DFT results

We ran r2SCAN meta-GGA on orthorhombic Y₃GeO₇ (C222₁, #20) and found that its gain of a spin spiral over the lowest collinear order is 0.0 meV per magnetic atom, its angle from collinear of the spiral's nearest spins that turn is 0.00 ° and its twist of the spin spiral is 0 ° per nm.